| Crystal | Symmetry | System | Method | Remark | Result | experiment |
|---|---|---|---|---|---|---|
| GaAl2PAs2 | Immm | - | DFT (LDA) | - | near-Fermi-level density of states (DOS, window half-width ≈ 0.2 eV) 0.430 states/eV per atom | - |
| hafnium indium nitride (Hf<sub>3</sub>InN<sub>2</sub>) | No. 194 | Ga<sub>In</sub> defect, 1-in-6 replacement | DFT (r2SCAN) | - | near-Fermi-level density of states (DOS, window half-width ≈ 0.4 eV) 0.403 states/eV per atom | - |
| lanthanum nickel indium germanide (La<sub>3</sub>NiIn<sub>3</sub>Ge<sub>2</sub>) | No. 189 | (10-10)-oriented surface, 19.4 Å thick film | DFT (r2SCAN) | - | average nearest-neighbor distance 2.903 Å; height difference between the highest and lowest nuclei in the film 18.10 Å; shortest interatomic distance d<sub>min</sub> 2.783 Å | - |
| wolframite-type MoFeO4 | - | (001) slab, 9.8 Å thin film | DFT (PBEsol) | - | WF 5.86 eV | - |
| Mo<sub>4</sub>S<sub>6</sub>TeSe | No. 1 | - | BEEF-vdW | doubtful: it includes the strain energy of another functional's geometry | heat of formation -0.75 eV/atom | - |
| cobalt aluminum boride (Co<sub>3</sub>Al<sub>2</sub>B<sub>2</sub>) | No. 65 | - | DFT (r2SCAN) | doubtful: it includes the strain energy of another functional's geometry | heat of formation -0.35 eV/atom | - |
| chalcopyrite CdGeP<sub>2</sub> | - | - | DD-r2SCANH | - | calculated widest gap in the density of states around E<sub>F</sub> 1.701 eV; calculated occupied-unoccupied gap 1.701 eV | band gap = 1.8 eV (77 K, direct, E parallel c, photoluminescence) |
| TaCo2Al | Fm-3m | Ni substituting for Co, 1 in 16 | DFT (PBEsol) | - | near-Fermi-level density of states (DOS, window half-width ≈ 0.4 eV) 0.599 states/eV per atom; spin polarization around the Fermi energy 0.12 %; net spin magnetisation per cell 13.14 μ_B; maximum atom-resolved spin moment 0.991 μ_B | - |
| strontium platinum nickel germanide (Sr<sub>2</sub>Pt<sub>4</sub>NiGe<sub>3</sub>) | No. 115 | neutral Ni<sub>Pt</sub> defect (site 3 of 3), 30-atom supercell | BEEF-vdW | - | near-Fermi-level density of states (DOS, window half-width ≈ 0.4 eV) 0.706 states/eV per atom | - |
| murdochite-type Mg<sub>6</sub>MnO<sub>8</sub> | - | - | PET-OMat-S (machine-learned potential) | - | bulk elastic modulus 135 GPa | - |
| Hf<sub>4</sub>ZrS<sub>4</sub>Se<sub>6</sub> | - | Sb<sub>Se</sub> defect (site 4 of 6) in a sheet, doped with 8.33% antimony | hybrid DFT (HSE06) | doubtful | WF 5.75 eV | - |
| TiV<sub>4</sub>Cr intermetallic | No. 12 | (010)-oriented surface, 4.1 Å thick film | hybrid DFT (HSE06) | - | WF 4.45 eV | - |
| cubic spinel CuRh<sub>2</sub>O<sub>4</sub> | - | F<sub>O</sub> defect, 1-in-16 replacement | DFT (PBEsol) | - | net spin magnetisation per cell 0.000 μ_B; maximum atom-resolved spin moment 0.000 μ_B | - |
| Ti4CuGa5 | P4/m | (110) surface, 13.1 Å film | hybrid DFT (HSE06) | - | WF 3.52 eV | - |
| Ca<sub>3</sub>Pd<sub>2</sub> intermetallic | No. 127 | (100)-oriented surface, 15.4 Å thick film | DFT (r2SCAN) | - | surface formation energy 0.82 J/m² | - |
| magnesium silver manganese oxide (MgAg<sub>2</sub>MnO<sub>4</sub>) | No. 10 | neutral V<sub>Mn</sub> defect, 32-atom supercell | hybrid DFT (HSE06) | doubtful | calculated widest gap in the density of states around E<sub>F</sub> 1.170 eV; calculated occupied-unoccupied gap 0.000 eV; net spin magnetisation per cell 5 μ_B; maximum atom-resolved spin moment 3.015 μ_B | - |
| SrCuGa2Al | I-4m2 | - | HSEsol | - | near-Fermi-level density of states (DOS, window half-width ≈ 0.4 eV) 0.301 states/eV per atom | - |
| Cu4TiSiSe2Te4 | Cm | - | MACE-MPA-0 (machine-learned potential) | - | G<sub>H</sub> 11.96 GPa; isotropic Young's modulus in the Voigt–Reuss–Hill (VRH) scheme 32.60 GPa; maximum phonon frequency at Γ (simulation cell) 309.4 1/cm; Poisson's ratio (Hill) 0.363; longitudinal acoustic velocity (polycrystalline average) 3.148 km/s; polycrystalline shear wave velocity 1.458 km/s | - |
| MgZn3SeSTe2 | #5 | - | DFT (PBEsol) | doubtful | directionally averaged hole effective mass (harmonic mean) 0.294 mₑ | - |
| Ta<sub>3</sub>Nb<sub>3</sub>W<sub>4</sub>Mo<sub>4</sub> intermetallic | No. 65 | - | DFT (r2SCAN) | - | near-Fermi-level density of states (DOS, window half-width ≈ 0.4 eV) 0.610 states/eV per atom; mixing enthalpy with respect to Fmmm Ta<sub>3</sub>W<sub>2</sub>Mo<sub>2</sub> and Fmmm Nb<sub>3</sub>W<sub>2</sub>Mo<sub>2</sub> 0.341 meV atom⁻¹ | - |
| Ta<sub>2</sub>W<sub>3</sub>S<sub>5</sub>Se<sub>5</sub> | No. 8 | P<sub>Se</sub> defect (site 1 of 5), 1-in-15 replacement | r2SCAN+SOC | - | near-Fermi-level density of states (DOS, window half-width ≈ 0.4 eV) 0.285 states/eV per atom | - |
| SrZnGa2 | Cmcm | (001) surface, 6.7 Å film | r2SCAN+SOC | doubtful | near-Fermi-level density of states (DOS, window half-width ≈ 0.2 eV) 0.375 states/eV per atom | - |
| Ga5Al3P3As5 | P3m1 | neutral Ga interstitial, 48-atom cell | DD-r2SCANH | doubtful | net spin magnetisation per cell 1 μ_B | - |
| YSc<sub>2</sub>Hf<sub>3</sub>Ir<sub>6</sub> intermetallic | No. 71 | - | DFT (PBEsol) | - | bulk elastic modulus 192 GPa | - |
| Ba<sub>2</sub>SiTe<sub>4</sub> | No. 11 | - | DFT (r2SCAN) | - | mean interatomic distance between silicon and its 4 nearest neighbouring atoms 2.510 Å | - |
| gallium aluminum nitride (Ga<sub>3</sub>Al<sub>4</sub>N<sub>7</sub>) | No. 166 | - | hybrid DFT (HSE06) | - | calculated widest gap in the density of states around E<sub>F</sub> 4.028 eV; calculated occupied-unoccupied gap 4.028 eV | - |
| vanadium tungsten silicide (VW<sub>4</sub>Si<sub>3</sub>) | No. 140 | (101)-oriented surface, 6.4 Å thick film | hybrid DFT (HSE06) | - | calculated E<sub>gap</sub> 0.00 eV | - |
| B<sub>5</sub>P<sub>2</sub>AsSb<sub>2</sub> | No. 160 | Sn<sub>Sb</sub> defect (site 2 of 2), 1-in-6 replacement | DFT (r2SCAN) | - | cell parameter a 3.441 Å; length of lattice vector c 42.67 Å; mean dopant–neighbour distance over the 4 closest atoms 2.222 Å; relative change in volume per atom -0.247 % | - |
| aluminum titanium carbide (Al<sub>4</sub>Ti<sub>3</sub>C<sub>6</sub>) | No. 166 | neutral V<sub>Ti</sub> defect (site 1 of 2), pure-element reservoirs, 52-atom supercell | hybrid DFT (HSE06) | doubtful: it includes the strain energy of another functional's geometry | E<sub>form</sub> 9.93 eV | - |
| BaRhTeO<sub>6</sub> | No. 149 | (11-20)-oriented surface, 10.5 Å thick film | hybrid DFT (HSE06) | doubtful: this k-mesh is coarse for a metal | conduction band minimum below the vacuum level 4.46 eV | - |
| FeCo<sub>2</sub> intermetallic | No. 12 | (001)-oriented surface, 4.0 Å thick film | DFT (r2SCAN) | - | magnetization M 2.24 μ_B/atom | - |
| AgCu2I4 | P-42m | neutral I vacancy, 28-atom cell | vdW-DF | - | near-Fermi-level density of states (DOS, window half-width ≈ 0.4 eV) 0.713 states/eV per atom | - |